Computed values

According to PBEsol, PdNi3Si4 (Amm2) has a formation enthalpy of -0.53 eV atom⁻¹. According to r2SCAN50, Sr2CaF6 (strontium calcium fluoride) (No. 71) has a computed energy band gap of 12.81 eV.